Fr3RbAu4 [Pmmm] | TASK | mean electron mass 0.30 electron masses
TiPtNiZn [I-4m2] | SevenNet-0 (machine-learned potential) (remark: doubtful: it relaxed to a cell whose proportions differ from the given one's by over 8%) | shear modulus (Hill average) 24.19 GPa | Young's modulus (Hill average) 69.11 GPa | elastic constant C11 189.5 GPa | elastic constant C12 141.3 GPa | elastic constant C13 152.9 GPa | elastic constant C33 174.7 GPa
Zr3In2Ga [P4/mmm], uniaxially strained by -1.5% along [100] | GAM | volume 21.1 Å³ per atom
Y3ScO6 [R-3], (10-10) plane strained biaxially by +1.5% | DFT-PBEsol | calculated band gap 4.40 eV